Calculated properties

Compound	Space group	System	Functional	Remark	Result	experimental value
LiSbSe2	R-3m, rhombohedral	-	MS0	-	electron band mass 0.20 m_e	-
V2BiInO8	I-4m2, tetragonal	-	LDA+U	doubtful: the cell and its end members may not have kept one structure	E_mix (ref. BiVO4 and InVO4, both I41/amd) 30.65 meV per atom	-
In2ZnLaAl	I-4m2, tetragonal	in the MgLaZnIn2 lattice	r2SCAN+SOC	-	theoretical bandgap 0.00 eV	-
CuAgBaAs2	I-4m2, tetragonal	-	OFR2	-	near-Fermi-level density of states (DOS, window half-width ≈ 0.2 eV) 0.382 states/eV per atom	-
Ga2Zr4CN	P-3m1, trigonal	-	DFT-PBEsol	-	resistivity ρ at 300 K 30.4 μΩ-cm	-
fluorite-type barium fluoride	-	biaxially strained by -0.8% in the (110) plane	PBEsol+D3	-	theoretical bandgap 6.65 eV	unstrained BaF2 (Fm-3m): band gap = 10.59 eV
Hf3VN4	Pmmm	on the lattice of Hf3TiN4	BLYP	-	net magnetization 0.00 μB per atom	-
Cd3Se2Te	P3m1, trigonal	biaxially strained by +3% in the (0001) plane	WC	-	theoretical minimum direct energy gap 0.239 eV	-
wurtzite-derived Mg2PN3	-	biaxially strained by +2% in the (100) plane	r2SCAN+D4	-	energy relative to the unstrained structure 8.007 meV per atom; average in-plane stress (tensile positive) 5.951 GPa	-
Zn3GaAl	P63mc	-	DFT (LDA)	-	theoretical bandgap 0.00 eV	-
TiPtS3Te	P3m1	-	rVV10	-	stiffness matrix element C33 40.44 GPa; stiffness matrix element C44 10.30 GPa; Poisson's ratio from the Hill-averaged bulk and shear moduli 0.278	-
RuAlAs	P4/nmm, tetragonal	in the MgRuAs lattice	DFT-HSE06	-	theoretical bandgap 0.00 eV	-
Bi2STeI2	P3m1, trigonal	-	DFT (LDA)	-	formation energy -0.54 eV/atom	-
BeKSb	P-6m2, hexagonal	-	DFT-PBEsol	-	directionally averaged hole effective mass (harmonic mean) 0.306 m_e; isotropic shear modulus μ (Hill approximation) 24.58 GPa; VRH-averaged elastic modulus E 59.39 GPa; stiffness matrix element C11 103.0 GPa; stiffness matrix element C12 26.77 GPa	-
SrLa2ZrO6	R3	-	WC	-	directionally averaged hole effective mass (harmonic mean) 2.034 m_e	-
AlSiCN	P3m1, trigonal	-	DFT-r2SCAN	-	lowest optical phonon frequency at Γ (imaginary shown as negative) 258.3 cm-1; Tr(κ_L)/3 at 300 K 306.5 W/(m K); κ_L perpendicular to c at 300 K 341.5 W/(m K); c-axis phonon thermal conductivity κ_ph at T = 300 K 236.5 W/(m K); isotropic average of the lattice thermal conductivity tensor at 300 K in the absence of isotopic disorder 316.2 W/(m K)	-